formula & symmetry & system & method & remark & result \\
\hline
Ba4Au2AsP & #10 & - & PBEsol & - & lowest optical phonon at the zone centre (negative if imaginary) 21.91 cm⁻¹; mean lattice thermal conductivity at 300 K 1.105 W/(m K); mean lattice thermal conductivity at 300 K with a single isotope of each element 1.106 W/(m K) \\
ZrFe5 & #216 & at 5 GPa & optB88-vdW & - & density of states within about 0.2 eV of the Fermi level 0.992 states/eV per atom; spin polarisation near the Fermi level -28.75 %; largest spin moment on one atom 2.764 μB \\
YAuSe2 & #166 & - & WC & - & energy of formation -1.07 eV/atom \\
RbAgO2 & Pmmm & - & LDA & - & energy of formation -0.95 eV/atom \\
K3RbCl4F4 & #38 & - & HSE06 & - & mean distance from K to its 5 nearest neighbours 2.713 Å \\
K2ThSb2 & #164 & - & PET-OMat-S (machine-learned potential) & without LO-TO splitting & top optical phonon 140 cm-1 \\
Y3Ru2Au & #123 & under uniaxial strain of +1.5% in the [100] direction & r²SCAN+rVV10 & - & density of states within about 0.2 eV of the Fermi level 0.507 states/eV per atom; energy relative to the unstrained cell 1.651 meV/atom; uniaxial stress, positive in tension 1.726 GPa \\
FrIrF6 & R-3 & - & r²SCAN+rVV10 & - & energy of formation -2.16 eV/atom \\